Calculated properties

We ran r2SCAN shifted to the HSE06 gap on BaRu2Xe5F22 (Fmmm) and found that its onset of direct absorption at 1 per μm is 3.59 eV, its calculated onset above band gap is 0.23 eV, its onset of direct absorption at 10 per μm is 5.06 eV, its direct absorption at 589 nm is 0.00 per μm and its efficiency of an ideal solar cell 0.5 μm thick by direct absorption is 0.8 %.
We ran r2SCAN shifted to the HSE06 gap on Ba6O5Se (C2/m) and found that its onset of direct absorption at 1 per μm is 3.33 eV, its calculated onset above band gap is 0.09 eV, its onset of direct absorption at 10 per μm is 4.15 eV, its direct absorption at 589 nm is 0.00 per μm and its efficiency of an ideal solar cell 0.5 μm thick by direct absorption is 2.0 %.
When La₂CoHfO₆ (#14) is calculated with r2SCAN+U shifted to the HSE06 gap, the onset of direct absorption at 1 per μm is 4.73 eV, the calculated onset above band gap is 0.24 eV, the onset of direct absorption at 10 per μm is 5.62 eV, the direct absorption at 589 nm is 0.00 per μm and the efficiency of an ideal solar cell 0.5 μm thick by direct absorption is 0.0 %.
We ran r2SCAN+rVV10 shifted to the HSE06 gap on CsLiNpBr6 (P-31c) and found that its onset of direct absorption at 1 per μm is 3.25 eV, its calculated onset above band gap is 0.01 eV, its onset of direct absorption at 10 per μm is 3.93 eV, its direct absorption at 589 nm is 0.00 per μm and its efficiency of an ideal solar cell 0.5 μm thick by direct absorption is 1.3 %.
We ran r2SCAN shifted to the HSE06 gap on Na₂MgGeS₄ (#82) and found that its onset of direct absorption at 1 per μm is 4.08 eV, its calculated onset above band gap is 0.08 eV, its onset of direct absorption at 10 per μm is 4.38 eV, its direct absorption at 589 nm is 0.00 per μm and its efficiency of an ideal solar cell 0.5 μm thick by direct absorption is 0.0 %.
We ran r2SCAN+U+rVV10 shifted to the HSE06 gap on CoBr2 (P-3m1) and found that its onset of direct absorption at 1 per μm is 3.87 eV, its calculated onset above band gap is 0.33 eV, its onset of direct absorption at 10 per μm is 4.10 eV, its direct absorption at 589 nm is 0.00 per μm and its efficiency of an ideal solar cell 0.5 μm thick by direct absorption is 0.2 %.
When Cr₂TiO₄ (#141) is calculated with r2SCAN+U shifted to the HSE06 gap, the onset of direct absorption at 1 per μm is 3.20 eV, the calculated onset above band gap is 0.45 eV, the onset of direct absorption at 10 per μm is 3.63 eV, the direct absorption at 589 nm is 0.00 per μm and the efficiency of an ideal solar cell 0.5 μm thick by direct absorption is 2.4 %.
We ran r2SCAN+U shifted to the HSE06 gap on VSb2F8 (C2/c) and found that its onset of direct absorption at 1 per μm is 3.13 eV, its calculated onset above band gap is 0.37 eV, its onset of direct absorption at 10 per μm is 6.48 eV, its direct absorption at 589 nm is 0.00 per μm and its efficiency of an ideal solar cell 0.5 μm thick by direct absorption is 2.5 %.
When FeScO₃ (#185) is calculated with r2SCAN+U shifted to the HSE06 gap, the onset of direct absorption at 1 per μm is 3.05 eV, the calculated onset above band gap is 0.02 eV, the onset of direct absorption at 10 per μm is 4.35 eV, the direct absorption at 589 nm is 0.00 per μm and the efficiency of an ideal solar cell 0.5 μm thick by direct absorption is 4.0 %.
When Na₃B₅O₈S (#14) is calculated with r2SCAN shifted to the HSE06 gap, the onset of direct absorption at 1 per μm is 5.36 eV, the calculated onset above band gap is 0.15 eV, the onset of direct absorption at 10 per μm is 6.25 eV, the direct absorption at 589 nm is 0.00 per μm and the efficiency of an ideal solar cell 0.5 μm thick by direct absorption is 0.0 %.
When TlMnPuBr6 (P-31c) is calculated with r2SCAN+U+rVV10 shifted to the HSE06 gap, the onset of direct absorption at 1 per μm is 4.67 eV, the calculated onset above band gap is 1.58 eV, the onset of direct absorption at 10 per μm is 5.53 eV, the direct absorption at 589 nm is 0.00 per μm and the efficiency of an ideal solar cell 0.5 μm thick by direct absorption is 0.7 %.
When Mn5V2O8(OH)4 (C2/m) is calculated with r2SCAN+U shifted to the HSE06 gap, the onset of direct absorption at 1 per μm is 2.97 eV, the calculated onset above band gap is 0.01 eV, the onset of direct absorption at 10 per μm is 3.28 eV, the direct absorption at 589 nm is 0.00 per μm and the efficiency of an ideal solar cell 0.5 μm thick by direct absorption is 4.9 %.
When NaCa2ReN4 (Pmn21) is calculated with r2SCAN shifted to the HSE06 gap, the onset of direct absorption at 1 per μm is 3.94 eV, the calculated onset above band gap is 0.09 eV, the onset of direct absorption at 10 per μm is 3.99 eV, the direct absorption at 589 nm is 0.00 per μm and the efficiency of an ideal solar cell 0.5 μm thick by direct absorption is 0.1 %.
When thallium hexafluoroantimonate (#166) is calculated with r2SCAN shifted to the HSE06 gap, the onset of direct absorption at 1 per μm is 5.87 eV, the calculated onset above band gap is 0.24 eV, the onset of direct absorption at 10 per μm is 5.90 eV, the direct absorption at 589 nm is 0.00 per μm and the efficiency of an ideal solar cell 0.5 μm thick by direct absorption is 0.0 %.
We ran r2SCAN+rVV10 shifted to the HSE06 gap on K2AuSbCl6 (P1) and found that its onset of direct absorption at 1 per μm is 3.95 eV, its calculated onset above band gap is 0.15 eV, its onset of direct absorption at 10 per μm is 4.10 eV, its direct absorption at 589 nm is 0.00 per μm and its efficiency of an ideal solar cell 0.5 μm thick by direct absorption is 0.0 %.
We ran r2SCAN shifted to the HSE06 gap on BaIn₂As₂O₇ (#155) and found that its onset of direct absorption at 1 per μm is 4.52 eV, its calculated onset above band gap is 0.17 eV, its onset of direct absorption at 10 per μm is 4.58 eV, its direct absorption at 589 nm is 0.00 per μm and its efficiency of an ideal solar cell 0.5 μm thick by direct absorption is 0.0 %.
We ran r2SCAN+rVV10 shifted to the HSE06 gap on RbGa(NH2)4 (P4/n) and found that its onset of direct absorption at 1 per μm is 5.27 eV, its calculated onset above band gap is 0.29 eV, its onset of direct absorption at 10 per μm is 6.15 eV, its direct absorption at 589 nm is 0.00 per μm and its efficiency of an ideal solar cell 0.5 μm thick by direct absorption is 0.0 %.
We ran r2SCAN+rVV10 shifted to the HSE06 gap on BaGeS3 (P21/c) and found that its onset of direct absorption at 1 per μm is 3.68 eV, its calculated onset above band gap is 0.22 eV, its onset of direct absorption at 10 per μm is 3.98 eV, its direct absorption at 589 nm is 0.00 per μm and its efficiency of an ideal solar cell 0.5 μm thick by direct absorption is 0.6 %.
When RbBi₂Br₇ (#2) is calculated with r2SCAN+rVV10 shifted to the HSE06 gap, the onset of direct absorption at 1 per μm is 3.77 eV, the calculated onset above band gap is 0.07 eV, the onset of direct absorption at 10 per μm is 3.84 eV, the direct absorption at 589 nm is 0.00 per μm and the efficiency of an ideal solar cell 0.5 μm thick by direct absorption is 0.4 %.
When monoclinic cesium dihydrogen phosphate (#11) is calculated with r2SCAN shifted to the HSE06 gap, the onset of direct absorption at 1 per μm is 8.47 eV, the calculated onset above band gap is 1.38 eV, the onset of direct absorption at 10 per μm is 9.04 eV, the direct absorption at 589 nm is 0.00 per μm and the efficiency of an ideal solar cell 0.5 μm thick by direct absorption is 0.0 %.
When FrFeF₆ (#166) is calculated with r2SCAN+U shifted to the HSE06 gap, the onset of direct absorption at 1 per μm is 4.11 eV, the calculated onset above band gap is 0.06 eV, the onset of direct absorption at 10 per μm is 4.60 eV, the direct absorption at 589 nm is 0.00 per μm and the efficiency of an ideal solar cell 0.5 μm thick by direct absorption is 0.0 %.
When K₂InNpCl₆ (#12) is calculated with r2SCAN+rVV10 shifted to the HSE06 gap, the onset of direct absorption at 1 per μm is 4.51 eV, the calculated onset above band gap is 0.84 eV, the onset of direct absorption at 10 per μm is 4.71 eV, the direct absorption at 589 nm is 0.00 per μm and the efficiency of an ideal solar cell 0.5 μm thick by direct absorption is 0.2 %.
We ran r2SCAN+rVV10 shifted to the HSE06 gap on C₈H₅ClO₃ (#14) and found that its onset of direct absorption at 1 per μm is 3.26 eV, its calculated onset above band gap is 0.01 eV, its onset of direct absorption at 10 per μm is 3.32 eV, its direct absorption at 589 nm is 0.00 per μm and its efficiency of an ideal solar cell 0.5 μm thick by direct absorption is 2.5 %.
We ran r2SCAN shifted to the HSE06 gap on Nb₉O₂₁(PO₄) (#5) and found that its onset of direct absorption at 1 per μm is 4.28 eV, its calculated onset above band gap is 0.57 eV, its onset of direct absorption at 10 per μm is 4.64 eV, its direct absorption at 589 nm is 0.00 per μm and its efficiency of an ideal solar cell 0.5 μm thick by direct absorption is 0.0 %.
We ran r2SCAN shifted to the HSE06 gap on Lu₃BiSn₄O₁₄ (#166) and found that its onset of direct absorption at 1 per μm is 5.27 eV, its calculated onset above band gap is 0.86 eV, its onset of direct absorption at 10 per μm is 5.40 eV, its direct absorption at 589 nm is 0.00 per μm and its efficiency of an ideal solar cell 0.5 μm thick by direct absorption is 0.0 %.
We ran r2SCAN+rVV10 shifted to the HSE06 gap on TlYIn₂Br₆ (#146) and found that its onset of direct absorption at 1 per μm is 3.65 eV, its calculated onset above band gap is 0.09 eV, its onset of direct absorption at 10 per μm is 3.90 eV, its direct absorption at 589 nm is 0.00 per μm and its efficiency of an ideal solar cell 0.5 μm thick by direct absorption is 0.7 %.
We ran r2SCAN+rVV10 shifted to the HSE06 gap on RbLaSiSe₄ (#4) and found that its onset of direct absorption at 1 per μm is 3.37 eV, its calculated onset above band gap is 0.32 eV, its onset of direct absorption at 10 per μm is 3.62 eV, its direct absorption at 589 nm is 0.00 per μm and its efficiency of an ideal solar cell 0.5 μm thick by direct absorption is 1.9 %.
When Ba2CeThO6 (P21/c) is calculated with r2SCAN shifted to the HSE06 gap, the onset of direct absorption at 1 per μm is 4.53 eV, the calculated onset above band gap is 0.44 eV, the onset of direct absorption at 10 per μm is 4.86 eV, the direct absorption at 589 nm is 0.00 per μm and the efficiency of an ideal solar cell 0.5 μm thick by direct absorption is 0.0 %.
When Rb₂Mg(H₂P₂O₇)₂·2H₂O (#2) is calculated with r2SCAN shifted to the HSE06 gap, the onset of direct absorption at 1 per μm is 8.20 eV, the calculated onset above band gap is 0.91 eV, the onset of direct absorption at 10 per μm is 9.18 eV, the direct absorption at 589 nm is 0.00 per μm and the efficiency of an ideal solar cell 0.5 μm thick by direct absorption is 0.0 %.
We ran r2SCAN+rVV10 shifted to the HSE06 gap on C₁₂H₂₁NO₄ (#1) and found that its onset of direct absorption at 1 per μm is 6.46 eV, its calculated onset above band gap is 0.05 eV, its onset of direct absorption at 10 per μm is 7.36 eV, its direct absorption at 589 nm is 0.00 per μm and its efficiency of an ideal solar cell 0.5 μm thick by direct absorption is 0.0 %.
When C₂₀H₃₄N₂NiO₁₀ (#2) is calculated with r2SCAN+rVV10 shifted to the HSE06 gap, the onset of direct absorption at 1 per μm is 4.60 eV, the calculated onset above band gap is 0.73 eV, the onset of direct absorption at 10 per μm is 5.64 eV, the direct absorption at 589 nm is 0.00 per μm and the efficiency of an ideal solar cell 0.5 μm thick by direct absorption is 0.0 %.
We ran r2SCAN shifted to the HSE06 gap on CsLiCdP₂O₇ (#26) and found that its onset of direct absorption at 1 per μm is 6.59 eV, its calculated onset above band gap is 0.96 eV, its onset of direct absorption at 10 per μm is 7.30 eV, its direct absorption at 589 nm is 0.00 per μm and its efficiency of an ideal solar cell 0.5 μm thick by direct absorption is 0.0 %.